First-principles data

Formula	Space group	System	Functional	Remark	Result
hydroxylated α-Al2O3(0001), with 15.3 bridging OH per nm²	-	F atom (bonded to W; accepting an H bond from O; one of 5 alike) of intact adsorbed WF6, coverage 0.73 per nm²	r2SCAN on r2SCAN+rVV10 geometries	a bond of the surface opens; less sure, as electrons probably drifted into a level that the hole pulls down	Bader charge on F in the core-hole state, including the charge of the hole 0.03 e; gain in QTAIM electron population of the adsorbate due to the core hole (exaggerates the charge transfer) 0.23
Si(100)-(2×1), with one H on each dimer atom	-	F atom (in F2Si; bonded to Si; one of 2 alike) of reacted SiF2 (inserted into a surface Si-Si bond), coverage 0.85 per nm²	r2SCAN on r2SCAN+rVV10 geometries	other products may be lower	ground-state QTAIM charge of F -0.85 e; Bader charge on F in the core-hole state, including the charge of the hole -0.04 e; gain in QTAIM electron population of the adsorbate due to the core hole (exaggerates the charge transfer) 1.10
β-Si3N4(0001) with 6.0 NH2 and 6.0 NH per nm²	-	F atom (in C5HF6O2, which has no bond to the surface; bonded to C; one of 6 alike) of reacted hexafluoroacetylacetone (enol) (split into C5HF6O2 (with no bond to the surface) and H (on N)), coverage 0.67 per nm²	r2SCAN on r2SCAN+rVV10 geometries	other products may be lower	ground-state QTAIM charge of F -0.67 e; Bader charge on F in the core-hole state, including the charge of the hole 0.07 e; gain in QTAIM electron population of the adsorbate due to the core hole (exaggerates the charge transfer) 0.04; range (max − min) of F 1s shifts over like atoms in the initial-state approximation 0.09 eV
fluorinated hexagonal La2O3(0001), with 15.0 F per nm²	-	surface F atom (bonded to 4 La; 2.3 Å below the surface's top heavy atom; one of 4 alike)	r2SCAN on r2SCAN+rVV10 geometries	one of several forms of this termination; the surface is metastable, as it has a lower form; a little less sure, as it converged slowly	Bader charge on F in the core-hole state, including the charge of the hole -0.06 e
purple plague (AuAl₂)	Fm3̄m	Fᵢ migration, rate-limiting transition state for 3D diffusion, F adjacent to 3 Al	DFT (r2SCAN)	-	F Bader charge -0.96 e; Bader atomic volume of fluorine 10.7 Å³
monoclinic hafnium oxide	-	Sn(Hf)–Fᵢ pair, charge -1, atom: F with 3 Hf at 2.13 to 2.66 Å and 7 O at 2.26 to 2.71 Å, part of the defect	DFT (r2SCAN)	-	F Bader charge q (ground state) -0.79 e
pristine RuAl(110)	-	F atom (bonded to Al and 2 Ru of the surface) of reacted SF4 (split into FS (on Ru), F (on Al) and 2 × F (on Al and Ru)), coverage = 1.00/nm2	r2SCAN on r2SCAN+rVV10 geometries	other products may be lower	ground-state QTAIM charge of F -0.80 e; Bader charge on F in the core-hole state, including the charge of the hole -0.09 e; gain in QTAIM electron population of the adsorbate due to the core hole (exaggerates the charge transfer) 0.38
bare monoclinic ZrO2(-111)	-	F atom (in F5W; bonded to W; 1.3 Å above the adsorbate-free surface's top heavy atom) of reacted WF6 (split into F5W (on O and Zr) and F (on Zr)), coverage 0.75 per nm²	r2SCAN on r2SCAN+rVV10 geometries	other products may be lower	ground-state QTAIM charge of F -0.61 e; Bader charge on F in the core-hole state, including the charge of the hole 0.03 e; gain in QTAIM electron population of the adsorbate due to the core hole (exaggerates the charge transfer) 0.30
wurtzite ZnO	P63mc	Cu on Zn's site next to F on O's site, charge 0, atom: F with 3 Zn at 2.06 to 2.08 Å, part of the defect	DFT (r2SCAN)	-	F Bader charge q (ground state) -0.80 e
uncovered (0001) face of cobalt	-	F atom (bonded to Mo; F-Mo 1.86 Å) of intact adsorbed MoF6, coverage = 1.19/nm2	r2SCAN on r2SCAN+rVV10 geometries	at best metastable, as a reacted form is lower; a charge-transfer final state, so the main line may lie higher	Bader charge on F in the core-hole state, including the charge of the hole 0.03 e; gain in QTAIM electron population of the adsorbate due to the core hole (exaggerates the charge transfer) 0.85
bare NiAl(110)	-	F atom (bonded to Si, and to Al of the surface) of intact adsorbed SiMe3F, coverage 1.08 per nm²	r2SCAN on r2SCAN+rVV10 geometries	-	ground-state QTAIM charge of F -0.94 e
α-quartz silica	-	C(Si)–F(O) pair, charge -1, atom: F with 1 Si at 1.66 Å, part of the defect	DFT (r2SCAN)	-	F Bader charge q (ground state) -0.87 e
uncovered (110) face of molybdenum	-	F atom (bonded to W) of intact adsorbed WF6, coverage = 0.89/nm2	r2SCAN on r2SCAN+rVV10 geometries	partly dissociated, with a bond stretched by over 18%; at best metastable, as a reacted form is lower	ground-state QTAIM charge of F -0.62 e; Bader charge on F in the core-hole state, including the charge of the hole 0.02 e; gain in QTAIM electron population of the adsorbate due to the core hole (exaggerates the charge transfer) 0.87
uncovered (111) face of copper	-	F atom (bonded to 2 Cu of the surface; one of 3 alike) of reacted SF6 (split into F3S (with no bond to the surface) and 3 × F (on Cu)), coverage = 1.14/nm2	r2SCAN on r2SCAN+rVV10 geometries	other products may be lower	ground-state QTAIM charge of F -0.71 e; Bader charge on F in the core-hole state, including the charge of the hole -0.07 e; gain in QTAIM electron population of the adsorbate due to the core hole (exaggerates the charge transfer) 0.38
palladium silicide (Pd₂Si)	P6̄2m	fluorine trapped by the palladium vacancy, energetically most favorable Pd site, F adjacent to 1 Si	DFT (r2SCAN)	-	F Bader charge -0.89 e; Bader atomic volume of fluorine 11.3 Å³
dititanium nitride (Ti₂N)	P4₂/mnm	fluorine trapped by the titanium vacancy, fluorine with 5 Ti and 2 N in its coordination shell	DFT (r2SCAN)	-	F Bader charge -0.84 e; Bader atomic volume of fluorine 10.2 Å³
uncovered (111) face of iridium	-	F atom (bonded to Ir of the surface) of the adsorbed product of the step MoF6 → MoF5* + F*, coverage = 0.98/nm2	r2SCAN on r2SCAN+rVV10 geometries	the product may have lower forms	ground-state QTAIM charge of F -0.56 e; Bader charge on F in the core-hole state, including the charge of the hole 0.01 e; gain in QTAIM electron population of the adsorbate due to the core hole (exaggerates the charge transfer) 0.51
pristine TiN(100)	-	F atom (bonded to Ti of the surface) of the adsorbed product of the step MoF6 → MoF5* + F*, coverage = 0.86/nm2	r2SCAN on r2SCAN+rVV10 geometries	the program warned about the relaxation's electronic state; may be in another magnetic state; the product may have lower forms; may include a change of magnetic state	Bader charge on F in the core-hole state, including the charge of the hole 0.02 e; gain in QTAIM electron population of the adsorbate due to the core hole (exaggerates the charge transfer) 0.48
bare cubic TaN(100), distorted	-	F atom (in F2S; bonded to S; one of 2 alike) of reacted SF6 (split into F2S (on Ta) and 4 × F (on Ta)), coverage 0.65 per nm²	r2SCAN on r2SCAN+rVV10 geometries	the thin slab distorts; the surface is metastable, as it has a lower form; other products may be lower	ground-state QTAIM charge of F -0.65 e; Bader charge on F in the core-hole state, including the charge of the hole 0.00 e; gain in QTAIM electron population of the adsorbate due to the core hole (exaggerates the charge transfer) 0.86
an extra F atom in amorphous W2N	-	in one cell, at the highest saddle of the easiest endless path, with nearby atoms W 2.07, N 2.24, N 2.27, N 2.35, W 2.49 Å away	DFT (r2SCAN)	a learned potential made the glass	q_Bader(F) -0.73 e; approximate partial molar volume of fluorine (per atom) 8.6 Å³; largest displacement of any host atom (here N) 1.10 angstrom
bare AlN(10-10)	-	F atom (bonded to Al of the surface; F-surface Al 1.69 Å; one of 2 alike) of reacted SF6 (split into F3S (on N) and 3 × F (on Al)), coverage 1.08 per nm²	r2SCAN on r2SCAN+rVV10 geometries	other products may be lower	ground-state QTAIM charge of F -0.87 e; Bader charge on F in the core-hole state, including the charge of the hole -0.03 e; gain in QTAIM electron population of the adsorbate due to the core hole (exaggerates the charge transfer) 0.15; range (max − min) of F 1s shifts over like atoms in the initial-state approximation 0.08 eV
clean amorphous InGaZnO₄ surface	-	F atom (bonded to Si, and to Ga of the surface) of intact adsorbed SiF4, coverage = 0.86/nm2	r2SCAN on r2SCAN+rVV10 geometries	one small patch, and a learned potential made the glass	ground-state QTAIM charge of F -0.82 e; Bader charge on F in the core-hole state, including the charge of the hole -0.04 e; gain in QTAIM electron population of the adsorbate due to the core hole (exaggerates the charge transfer) 0.19
alpha-calcium fluoride	-	O(F)–Vac(F) pair, charge state 0	DFT (r2SCAN)	-	Bader atomic charge at a single F site (distance to defect centre: 4.2 Å) -0.85 e; mean Bader charge per atom for 2 F atoms lying 5.6 Å from the defect center -0.84 e
ordered Hf₀.₅Zr₀.₅O₂	Pc	Al(Zr)–F(O) pair, polar orthorhombic phase, Hf and Zr in alternate (001) planes, charge 0, on the O site with 2 Zr at 2.04 to 2.16 Å and 1 Hf at 2.13 Å, atom: F with 1 Al at 1.98 Å, 1 Hf at 2.39 Å, 1 Zr at 2.44 Å and 1 O at 2.54 Å, part of the defect	DFT (r2SCAN)	-	F Bader charge q (ground state) -0.86 e
excess fluorine atom in a-Ti₃₇Al₂₇C₃₆	-	in one cell, at the highest saddle of the easiest endless path, with nearby atoms Al 1.78, Ti 2.06, Al 2.21 Å away	DFT (r2SCAN)	a learned potential made the glass	q_Bader(F) -1.00 e; approximate partial molar volume of fluorine (per atom) 12.1 Å³; largest displacement of any host atom (here Al) 0.86 angstrom
bare Rh(111)	-	F atom (bonded to W; one of 3 alike) of intact adsorbed WF6, coverage 1.01 per nm²	r2SCAN on r2SCAN+rVV10 geometries	-	ground-state QTAIM charge of F -0.60 e; Bader charge on F in the core-hole state, including the charge of the hole 0.02 e; gain in QTAIM electron population of the adsorbate due to the core hole (exaggerates the charge transfer) 0.65; range (max − min) of F 1s shifts over like atoms in the initial-state approximation 0.07 eV
gaseous zirconium tetrafluoride (ZrF4)	-	F atom (bonded to Zr; one of 4 alike), free molecule	r2SCAN on r2SCAN+rVV10 geometries	-	ground-state QTAIM charge of F -0.68 e; Bader charge on F in the core-hole state, including the charge of the hole 0.06 e
diamond-cubic Ge	Fd-3m	Al on Ge's site next to interstitial F, at the measured lattice, charge 0, atom: F with 1 Al at 1.74 Å and 1 Ge at 1.90 Å, part of the defect	DFT (r2SCAN)	-	F Bader charge q (ground state) -0.87 e
4H-SiC	P63mc	N on C's site next to interstitial F, 4H polytype, charge 0, on the C site with 4 Si at 1.89 Å, atom: F with 3 Si at 1.80 to 1.98 Å, 1 N at 2.21 Å and 4 C at 2.26 to 2.29 Å, part of the defect	DFT (r2SCAN)	-	F Bader charge q (ground state) -0.98 e
gaseous octafluorocyclobutane (C4F8)	-	F atom (bonded to C; one of 8 alike), isolated molecule	r2SCAN on r2SCAN+rVV10 geometries	-	ground-state QTAIM charge of F -0.65 e; Bader charge on F in the core-hole state, including the charge of the hole 0.08 e
rhodium aluminide (RhAl)	Pm3̄m	Fᵢ migration, at the highest-energy saddle point for 3D diffusion, F coordinated by 3 Al and 2 Rh	DFT (r2SCAN)	-	F Bader charge -0.95 e; Bader atomic volume of fluorine 8.4 Å³
Ru(0001)-(2×2) with 0.25 ML of O in hcp sites	-	F atom (bonded to C; one of 6 alike) of intact adsorbed hexafluorobutadiene, coverage = 0.99/nm2	r2SCAN on r2SCAN+rVV10 geometries	at best metastable, as a reacted form is lower; a bond of the surface opens	ground-state QTAIM charge of F -0.67 e; Bader charge on F in the core-hole state, including the charge of the hole 0.02 e; gain in QTAIM electron population of the adsorbate due to the core hole (exaggerates the charge transfer) 0.63; range (max − min) of F 1s shifts over like atoms in the initial-state approximation 0.59 eV